| crystal | symmetry | theory | result |
|---|---|---|---|
| Na2VBr2Cl2 | Cmmm | hybrid DFT (HSE06) | computed E_g (direct) 4.33 eV |
| La3YO6 | R-3 | DFT (r2SCAN) | O 2p PDOS per atom integrated over occupied states 4.8; occupied O 2p band centre relative to the VBM -1.12 eV |
| C24H24MnN2O8 | P-1 | r2SCAN+rVV10 | size of the Mn NMR quadrupolar coupling C_Q 17.7 MHz; maximum manganese nuclear quadrupole resonance (NQR) frequency 4.81 MHz |
| Pd2US4 | I41/a | DFT (r2SCAN) | Pd 4d PDOS per atom integrated over occupied states 8.9; occupied Pd 4d band centre relative to the VBM -2.75 eV; U 6d PDOS per atom integrated over occupied states 2.2; U 5f PDOS per atom integrated over occupied states 2.9; occupied U 5f band centre relative to the VBM -0.62 eV; S 3p PDOS per atom integrated over occupied states 4.5 |
| GdYbCd2 | Fm-3m | DFT (r2SCAN) | unscreened Drude plasma energy 2.86 eV; lowest bulk plasmon energy 9.06 eV; −ε_1/ε_2 at 633 nm 0.02; α_s (opaque sample) 42 %; daylight transmission at 10 nm thickness 29 %; average imaginary part of the interband relative permittivity (800–2500 nm) 32 |
| CoAuSb2 | P-3m1 | DFT (r2SCAN) | plasma frequency ω_p 5.34 eV; root-mean-square Fermi velocity 6.59 ×10⁵ m/s; ρ_0 × λ 12.0 ×10⁻¹⁶ Ω m²; minimum plasma frequency 4.12 eV; maximum plasma frequency 5.86 eV; resistivity × MFP along the best axis 9.99 ×10⁻¹⁶ Ω m² |
| RbMg(CO3)F | P-62m | DFT (r2SCAN) | splitting of the top two valence bands 0.26 eV |
| La2Ni2In3 | C2/m | DFT (r2SCAN) | resistivity–mean free path product along the worst axis 20.3 ×10⁻¹⁶ Ω m² |